Simulation summary

Q: What does rVV10 give for C4H12Br4CuN2 (C2/c) (3 GPa)?
A: The net magnetization is 0.04 μ_B/atom.

Q: What does rMS-RPBEl give for GaCoRhHf (F-43m) (strained +3.6% in shear between [110] and [001])?
A: The net magnetization is 0.25 μ_B/atom.

Task: estimate the r2SCAN meta-GGA result for H4CoO2F2 (C2/m).
Answer: net magnetization 0.33 μ_B/atom

Q: What does DFT-LDA give for Ir4RuFe (P2/m)?
A: The net magnetization is 0.28 μ_B/atom.

Q: What does BEEF-vdW give for GaFe2AgTe4 (Aem2) (remark: not the ground state)?
A: The net magnetization is 0.82 μ_B/atom.

Task: estimate the optPBE-vdW result for Ga2Co3 (P4/mmm) (remark: doubtful).
Answer: net magnetization 0.43 μ_B/atom

Task: estimate the GAM result for SnAlFe14 (Cmmm).
Answer: net magnetization 2.23 μ_B/atom

Task: estimate the vdW-DF2 result for Ni7Ti (P-6m2).
Answer: net magnetization 0.14 μ_B/atom

Q: What does HSE06 hybrid DFT give for NiMnS2O8 (P-3m1)?
A: The net magnetization is 0.58 μ_B/atom.

Q: What does WC give for InCo3Sc2 (P63/mmc)?
A: The net magnetization is 0.50 μ_B/atom.

Task: estimate the optPBE-vdW result for AgMg2EuSi (I4mm).
Answer: net magnetization 1.40 μ_B/atom

Q: What does MS-PBEl give for RuRh6Cr (P4/mmm)?
A: The net magnetization is 0.31 μ_B/atom.

Task: estimate the MS-B86bl result for Al4CuMn3 (Pmmm) ((001) in-plane biaxial strain of -1.2%).
Answer: net magnetization 0.80 μ_B/atom

Q: What does DFT (PBEsol) give for Pd3V (P63/mmc)?
A: The net magnetization is 0.26 μ_B/atom.

Q: What does DFT (PBEsol) give for H4MnO2Cl2 (C2/m) (-3% [001] uniaxial strain) (remark: not the ground state)?
A: The net magnetization is 0.56 μ_B/atom.

Q: What does BEEF-vdW give for CuCo3O (Pm-3m)?
A: The net magnetization is 0.79 μ_B/atom.

Task: estimate the DFT (PBEsol) result for NiLaBaSbO6 (Cm) (constrained to the BaLaNiBiO6 lattice).
Answer: net magnetization 0.20 μ_B/atom

Task: estimate the DFT (PBEsol) result for manganese distannide (I4/mcm) (under uniaxial strain of +2.4% in the [001] direction, other dimensions fixed).
Answer: net magnetization 0.71 μ_B/atom

Q: What does N12 give for TiNiCo6 (P4/mmm) (P4/mmm order with 67% unlike pairs)?
A: The net magnetization is 0.97 μ_B/atom.

Q: What does r2SCAN meta-GGA give for B2 RhMn (parallel spin alignment)?
A: The net magnetization is 2.09 μ_B/atom.

Q: What does HSE06 hybrid DFT give for CrTa2HfC4 (C2/m)?
A: The net magnetization is 0.30 μ_B/atom.

Task: estimate the DFT (PBEsol) result for SmSF (P4/nmm) (8 GPa).
Answer: net magnetization 1.67 μ_B/atom

Q: What does r2SCAN meta-GGA give for SrPdNi4 (P-6m2)?
A: The net magnetization is 0.42 μ_B/atom.

Task: estimate the r2SCAN meta-GGA result for AlB2-type chromium diboride ((0001) in-plane biaxial strain of +1%).
Answer: net magnetization 0.68 μ_B/atom

Q: What does DFT (PBEsol) give for HfVS4 (I-4) (antiferromagnetic order between adjacent (101) planes)?
A: The net magnetization is 0.00 μ_B/atom.

Q: What does HISS give for Ni7Si (P-6m2) (remark: doubtful: the cell isn't fully relaxed)?
A: The net magnetization is 0.74 μ_B/atom.

Q: What does DFT (PBEsol) give for CoPd6 (C2/m) (constrained to the Pd6Pt lattice)?
A: The net magnetization is 0.61 μ_B/atom.

Task: estimate the DFT-LDA result for SnMnTl2Te4 (I-42m).
Answer: net magnetization 0.00 μ_B/atom

Task: estimate the DFT (PBEsol) result for Co4EuAs3 (P4/mmm) (constrained to the EuCo4P3 lattice).
Answer: net magnetization 0.87 μ_B/atom

Q: What does MS0 give for VTiO4 (I41md)?
A: The net magnetization is 0.17 μ_B/atom.

Q: What does DFT (PBEsol) give for Mn2TiS4 (Cm) (+1.6% biaxial strain in the (001) plane)?
A: The net magnetization is 0.54 μ_B/atom.

Q: What does r²SCAN+rVV10 give for W4VS6Se4 (P3m1)?
A: The net magnetization is 0.07 μ_B/atom.